Formula & Symmetry & Case & Theory & Remark & Result \\
\hline
α-cristobalite SiO2(101) with 4.9 single silanols per nm² & - & C atom (in a molecule with no bond to the surface; bonded to 3 H and O) of intact adsorbed SiMe3(OMe), coverage 0.61 per nm² & HSE06 ΔSCF on r²SCAN+rVV10 geometries & not checked against measurements & core-level C 1s binding-energy shift (relative to C bonded to 3 H and O in gaseous SiMe3(OMe)) -0.06 eV \\
bare TiN(100) & - & reaction [C2H6N]* + Mo(PhEt)2 → [C2H6N]Mo(PhEt)* + PhEt (Mo(PhEt)2 = bis(ethylbenzene)molybdenum) at a full inhibitor layer of bis(dimethylamino)dimethylsilane (bound by SiMe2(NMe2)2 → SiC4H12N* + C2H6N*; 1.1 per nm²), less one molecule per cell,, 1.78 nm² cell & rev-vdW-DF2//r²SCAN+rVV10 & not checked against measurements; a structure isn't fully relaxed; from a constrained structure, not a true saddle; its electronic state is in doubt; the true top may be higher & energy of the transition state with respect to the separated reactants 1.47 eV \\
the aqueous cleavage of the Ge-Si bond of GeH(OH)2-SiH3 (a cluster model of SiGe) by water & - & 3 further explicit waters, in pure water, direct path with no adduct & PBE0-D3(BJ)/SMD//B3LYP-D4 & this method missed its lab check; the change with temperature is unreliable; ωB97M-V's barriers for Ge and SiGe are far above those from measured etch rates & log10 of the pseudo-first-order Eyring rate constant per bond in s⁻¹ at 80 °C in pure water -11.6; log10 of the pseudo-first-order Eyring rate constant per bond in s⁻¹ at 160 °C in pure water -8.7 \\
gas-phase reaction Hf(CH3O)3Cp + cyclo[CH2SiH2CH2SiH2] → Hf(CH2SiH2CH2SiH2OCH3)(CH3O)2Cp & - & second reactant: a molecular model of a carbosilane ring of two Si; surface modeled: a low-k organosilicate & ωB97X-D3(BJ) & - & R_Hf–O (reacting bond in reactant 1) 1.94 angstrom; Mayer bond order in reactant 1 of the Hf–O bond involved in the reaction 1.02; Hf Hirshfeld charge (first reactant) 0.73 e; length of the silicon–carbon bond that reacts in the second reactant 1.89 angstrom; Mayer's bond order for the reacting silicon-carbon bond in the second-listed reactant 1.03; Hirshfeld atomic charge of Si at the reaction center in reactant 2 0.34 e \\
Si dangling bond, Si_3 backbonds, near the SiO2/Si0.75Ge0.25(001) interface with Si0.75Ge0.25 pseudomorphic to Si & - & 0.8 Å into the Si0.75Ge0.25 from interface 2, total charge -1, reaction: Si-H + H in a bond of the channel → bare Si + H2 & HSE & one path at one site in one model; the bonds that change differ from those named; the reactants have a lower arrangement; this method missed its lab check & forward barrier height 0.88 eV \\
amorphous 2:2:1 indium-gallium-zinc oxide & - & O atom (bonded to 2 In and 2 Ga; to 1 In and 2 Ga without the defect; 2.69 Å from the defect) at interstitial H (charge -1; as H on metal; nearest metals Ga at 1.7 Å, Zn at 1.7 Å, In at 3.0 Å, Ga at 3.0 Å and In at 3.2 Å) & LAK on r²SCAN geometries & such values missed their lab check; a learned potential made the glass; usually not the lowest form at this charge; includes a lasting rearrangement of the glass & ¹⁷O quadrupolar coupling constant C_Q 2.92 MHz \\
GaInO4Zn & R3m, no. 160 & bismuth replacing zinc & G0W0 from r²SCAN + r²SCAN relaxation energies & spin-orbit coupling matters here, and is left out; an unsure finite-size correction; the host's gap may be too narrow; not converged with the cell's size; not checked against measurements & transition level ε(3+/2+) measured from the VBM 0.93 eV \\
monoclinic O2Zr & P2_1/c, no. 14 & fluorine–hydrogen defect pair (F_i–H_i), charge state 0 & r²SCAN & - & q_Bader(O) for one atom 4.0 Å from the defect center -1.28 e; q_Bader(O) for one atom 4.3 Å from the defect center -1.35 e; q_Bader(O) for one atom 5.5 Å from the defect center -1.28 e \\
gold cluster (n = 6) on a monolayer MoS2 support & - & putative global minimum, unreacted with the surface & r²SCAN+rVV10 & this method missed its lab check & energy released per atom when isolated adatoms aggregate into the cluster (positive if exothermic) 1.48 eV; formation energy per atom relative to the bulk metal 1.30 eV; average energy per atom needed to remove all atoms of the cluster from the surface to vacuum as free atoms 2.52 eV; dissociation energy into adsorbed 4-atom and 2-atom clusters 1.80 eV; dissociation energy into adsorbed 3-atom and 3-atom clusters 2.51 eV \\
aminated monoclinic HfO2(001) slab with 3.8 NH2 and 3.8 OH per nm², both in bridge sites & - & Cl atom (in Cl3Hf; bonded to Hf; accepting an H bond from N; one of 2 alike) of the adsorbed product of the step N-H* + HfCl4 → N-HfCl3* + HCl, at a coverage of 0.95/nm² & r²SCAN on r²SCAN+rVV10 geometries & the surface is metastable, as it has a lower form; the product may have lower forms & Bader atomic charge q(Cl) in the electronic ground state -0.67 e; final-state partial charge on Cl from Bader analysis, including the charge of the core hole 0.07 e; core-hole-induced increase in the adsorbate's Bader electron count (overestimates CT) 0.20; spread of the Cl 2p3/2 initial-state shifts across like atoms (highest minus lowest) 0.27 eV \\
surface reaction CHC(ads) + O(ads) → C2(ads) + OH(ads) on Ru(10-15) & - & - & rev-vdW-DF2 & this method missed its lab check; a lower path, on which other bonds change too, may exist & barrier height from the separately adsorbed reactants 2.12 eV \\
reactant complex of the gas-phase insertion Si(CH3)3(N(CH3)2) + SiCl2 → CH3N(CH3)Si(CH3)2SiCl2CH3 & - & spin singlet & ωB97X-D3(BJ) & - & length of the Si–C bond that is cleaved in the reaction 1.85 angstrom; Mayer bond order of the Si–C bond broken in the reaction 1.21; interatomic distance for the Si-Si bond made in the reaction 3.12 angstrom; Si–Si Mayer bond order (bond formed in the reaction) 0.05; silicon–carbon distance for the bond that the reaction forms 3.50 angstrom; MBO(Si–C) for the bond formed during the reaction 0.00 \\